Computed values

monoclinic H5KNa4 [No. 12] / r²SCAN / Na–H nearest-neighbor distance: 2.33 Å / K–H nearest-neighbor distance: 2.64 Å
CoRh4Ga3 [Pmmm] / r²SCAN / Rh–Ga nearest-neighbor distance: 2.53 Å / Co–Rh nearest-neighbor distance: 2.58 Å
trigonal AsIrO6Zn [No. 163] / r²SCAN / As–O nearest-neighbor distance: 1.85 Å / Ir–O nearest-neighbor distance: 1.95 Å / Zn–O nearest-neighbor distance: 2.13 Å
triclinic Fe2O6PaTi [No. 1] / r2SCAN+U / Ti–O nearest-neighbor distance: 1.96 Å / Fe–O nearest-neighbor distance: 1.99 Å / Pa–O nearest-neighbor distance: 2.13 Å
hexagonal AlGaMg2Zr2 [No. 187] / r²SCAN / Mg–Al nearest-neighbor distance: 2.66 Å / Mg–Ga nearest-neighbor distance: 2.66 Å / Zr–Al nearest-neighbor distance: 3.08 Å
rhombohedral AcBi2O6Tl [No. 146] / r²SCAN / Bi–O nearest-neighbor distance: 2.19 Å / Tl–O nearest-neighbor distance: 2.25 Å / Ac–O nearest-neighbor distance: 2.44 Å
tetragonal Cs2PSbSr2 [No. 99] / r2SCAN+rVV10 / Sr–P nearest-neighbor distance: 3.07 Å / Sr–Sb nearest-neighbor distance: 3.29 Å / Cs–Sb nearest-neighbor distance: 3.67 Å / Cs–P nearest-neighbor distance: 3.71 Å
cubic Cs2I6MgSr [No. 225] / r2SCAN+rVV10 / Mg–I nearest-neighbor distance: 2.89 Å / Sr–I nearest-neighbor distance: 3.18 Å / Cs–I nearest-neighbor distance: 4.29 Å